First-principles data

PBEsol run on isolated Al adatom on Pt(111) under 1.5% biaxial tensile strain (remark: the same calculation in r2SCAN+rVV10 missed its lab check on metal adatoms) finished: adsorption energy from the free atom (negative if bound) = -5.267 eV
HSE06 run on monoclinic hafnia, defect pair of Mg on the Hf site and W on the Hf site (Mg_Hf–W_Hf), charge +1, spin 1/2, about C1 symmetry, nucleus: O with 3 Hf at 2.03 to 2.14 Å, 2.79 Å from the atom with the most spin (remark: this charge is never the stable one) finished: net p spin on the atom (in its PAW sphere) = 0.033 electrons
G0W0@r2SCAN + r2SCAN relaxation energies run on YAG (Y3Al5O12) (Ia-3d), Pd on Y's site (remark: less sure for a partly filled d or f shell; an unsure finite-size correction; the carriers may be the host's own; a charge may not be stable; the host's gap may be too narrow; a doubtful quasiparticle; not converged with the cell's size; not checked against measurements) finished: transition level above valence band (-2/-3) = 6.70 eV
r2SCAN+rVV10 run on α-PdCl2(110) surface, top Pd atom (originally bonded to 4 Cl) carrying 1 I (the surface has 1 Cl fewer), 1.55 nm² supercell finished: Bader charge of the Pd atom = 0.55 e, outward displacement of the Pd atom = 0.10 Å, length of the Pd atom's shortest bond to the surface = 2.31 Å, number of the Pd atom's remaining bonds to the surface = 3